r²SCAN, harmonic run on Lu2IrO6 (#136) finished: lowest optical phonon at Γ (negative if imaginary) by r2SCAN = 60 cm⁻¹, highest phonon at Γ without the LO shift by r2SCAN = 761 cm⁻¹, lowest phonon among the waves that double the cell (negative if imaginary) by r2SCAN = 24 cm⁻¹, most imaginary phonon (negative, or 0 if there is none) by r2SCAN = 0 cm⁻¹, top of the phonon spectrum by r2SCAN = 771 cm⁻¹, mean phonon frequency by r2SCAN = 339 cm⁻¹